DFT results

Compound; Symmetry; Theory; Result
ZrTi₃Cr₂Mn₆ intermetallic; P3m1, #156; r²SCAN; "max. atomic moment 2.75 μB; magnetisation μ0M 0.46 T; spin polarization ratio at the Fermi energy (absolute value) 3 %"
Ag₂MnSe₃S; P2₁/m, #11; r2SCAN+rVV10; "max. atomic moment 4.12 μB; magnetisation μ0M 0.00 T; spin polarization ratio at the Fermi energy (absolute value) 0.00 %; energy change from FM to the most stable non-FM ordering -24 meV per magnetic atom"